Task: estimate the one-shot HSE06 on r2SCAN+rVV10 orbitals and geometries result for an M-phase (P21/c) ZrO2 (111) film with 5 layers of metal ions and vacuum on both sides (equilibrium in-plane lattice, per-area values based on the as-cut area, adsorbate-free) (remark: not checked against measurements; the k-mesh can miss a band edge).
Answer: ionisation energy (mean of both faces) 7.92 eV, electron affinity (mean of both faces) 2.43 eV and calculated band gap (counting any surface states) 5.50 eV

Task: estimate the r2SCAN+rVV10 result for a free-standing (111) slab of polar orthorhombic (Pca21) HfO2 with 5 cation layers (polar axis c, in-plane lattice relaxed, with areas as cut, with 1 × (OH⁻ added on the positive face and H⁺ added on the negative face) per 45 Å² cell) (remark: not checked against measurements; sensitive to the arrangement of H; the k-mesh can miss a band edge).
Answer: ionisation energy (polarization's positive face) 6.46 eV, ionisation energy (polarization's negative face) 6.42 eV, electron affinity (polarization's positive face) 1.80 eV, electron affinity (polarization's negative face) 1.76 eV and calculated band gap (counting any surface states) 4.66 eV

Task: estimate the one-shot HSE06 on r2SCAN+rVV10 orbitals and geometries result for a Pbcn Hf0.5Zr0.5O2 (100) slab in vacuum (6 cation layers) (Miller indices referred to a 4.9 × 5.7 × 5.2 Å cell, alternating Hf and Zr planes, under -1.5% biaxial strain, clean surfaces) (remark: this method missed its lab check; it may have no barrier to the lower form; only metastable; the k-mesh can miss a band edge).
Answer: ionisation energy (from the bulk band edge, face with the higher vacuum level) 9.10 eV and ionisation energy (from the bulk band edge, face with the lower vacuum level) 8.66 eV